Calculated properties

When Mo(N(CH3)2)4 adsorbed on Mo(110) precovered with 4.6 NH per nm² (1.75 nm² cell) is calculated with optB88-vdW//rev-vdW-DF2 (remark: the same calculation in rev-vdW-DF2 missed its lab check on clean surfaces; an adsorbed state may be short-lived), the E$_{ads}$ − E$_{ads}$(clean surface), positive if weaker is 1.05 eV.

When AlH(CH3)2 adsorbed on Al-terminated θ-CuAl2(001) precovered with 2.2 acac per nm² (1.83 nm² cell, acac: acetylacetonate) is calculated with rev-vdW-DF2 (remark: this method missed its lab check on clean surfaces; the surface itself rearranges; the layer rearranges into a lower form than its reference; the clean surface's cell may differ in width), the E$_{ads}$ − E$_{ads}$(clean surface), positive if weaker is 0.11 eV.

We ran rev-vdW-DF2 on the H$_{2}$ adsorbate on Ru(0001) precovered with acetylacetonate (acac) at an areal density of 1.9 nm⁻² (1.59 nm² cell, acac: acetylacetonate) (remark: this method missed its lab check on clean surfaces; an adsorbed state may be short-lived; it may split as it lands; the clean surface's cell may differ in width) and found that its E$_{ads}$ − E$_{ads}$(clean surface), positive if weaker is 0.08 eV.

When Rh(C2H4)2(acac) adsorbed on Rh(111) precovered with 15.9 Si per nm² (1.57 nm² cell, acac: acetylacetonate) is calculated with optB88-vdW//rev-vdW-DF2 (remark: the same calculation in rev-vdW-DF2 missed its lab check on clean surfaces; it may split as it lands; it binds differently on the clean surface), the E$_{ads}$ − E$_{ads}$(clean surface), positive if weaker is 1.28 eV.